## Cl6 H4 N1 W1 [#15]
r²SCAN+U+rVV10 shifted to the HSE06 gap results
refractive index n (λ → ∞): 2.13
ion-clamped dielectric constant: 4.53
refractive index at a wavelength of 589 nm: 2.42
birefringence in the long-wavelength limit: 0.087
refractive-index anisotropy at 589 nm: 0.177
absorption threshold for vertical transitions at α = 1 μm⁻¹: 1.50 eV

## BaSn4Sb2 [R-3m]
r²SCAN+rVV10 results
average volume per atom: 32.2 Å³/atom